Y4CS in P2/m, #10; r²SCAN; nearest neighbours (Y–C): 2.46 Å; nearest neighbours (Y–S): 2.70 Å
Li2Cu5Si4O14 in P-1; r²SCAN+U; nearest neighbours (Si–O): 1.60 Å; nearest neighbours (Cu–O): 1.88 Å; nearest neighbours (Li–O): 1.95 Å
Sc2Zr3Zn3 in Immm; r²SCAN; nearest neighbours (Sc–Zn): 2.82 Å; nearest neighbours (Zr–Zn): 2.87 Å
La2MgGa in P4/mmm, #123; r²SCAN; nearest neighbours (La–Ga): 3.25 Å; nearest neighbours (La–Mg): 3.47 Å
Zr2Rh5Sn in Pbam, #55; r²SCAN; nearest neighbours (Rh–Sn): 2.68 Å; nearest neighbours (Zr–Rh): 2.70 Å
KLiPa2S5 in I4/mcm, #140; r²SCAN; nearest neighbours (Li–S): 2.37 Å; nearest neighbours (Pa–S): 2.71 Å; nearest neighbours (K–S): 3.41 Å
GeIrSe4 in C2/m, #12; r²SCAN+rVV10; nearest neighbours (Ir–Se): 2.46 Å; nearest neighbours (Ge–Se): 2.54 Å
Sc2HfIr3 in P4/mmm, #123; r²SCAN; nearest neighbours (Sc–Ir): 2.78 Å; nearest neighbours (Hf–Ir): 2.79 Å
Sr3Au8Ga3 in C2/m; r²SCAN; nearest neighbours (Au–Ga): 2.55 Å; nearest neighbours (Sr–Au): 3.08 Å
PtCu15Au4 in P4/mmm, #123; r²SCAN; nearest neighbours (Cu–Cu): 2.59 Å; nearest neighbours (Pt–Cu): 2.59 Å; nearest neighbours (Cu–Au): 2.64 Å
Cs2YP2S7 in C2, #5; r²SCAN+rVV10; nearest neighbours (P–S): 1.99 Å; nearest neighbours (Y–S): 2.78 Å; nearest neighbours (Cs–S): 3.40 Å
VRu4Si3 in P4/mmm, #123; r²SCAN; nearest neighbours (Ru–Si): 2.51 Å; nearest neighbours (V–Ru): 2.56 Å
C26H20N6O12 in P-1, #2; r²SCAN+rVV10; nearest neighbours (C–H): 1.08 Å; nearest neighbours (H–N): 1.08 Å; nearest neighbours (O–N): 1.22 Å; nearest neighbours (C–O): 1.24 Å; nearest neighbours (C–C): 1.38 Å
FeCoNi2 in I4/mmm; r²SCAN; nearest neighbours (Fe–Co): 2.46 Å; nearest neighbours (Ni–Ni): 2.46 Å
Na4Pt3 in P6/mmm, #191; r²SCAN; nearest neighbours (Na–Na): 2.45 Å; nearest neighbours (Pt–Pt): 2.71 Å; nearest neighbours (Na–Pt): 2.98 Å
La3Co2Ge7 in Cmmm, #65; r²SCAN; nearest neighbours (Co–Ge): 2.35 Å; nearest neighbours (La–Ge): 3.05 Å